Calculated properties

## Mg2NiSO3 (Amm2)
DFT-LDA results
remark: doubtful: the cell and its end members may not have kept one structure
excess enthalpy over a mechanical mixture of Cmmm Mg2NiO4 and Cmmm Mg2NiS4: -46.91 meV atom⁻¹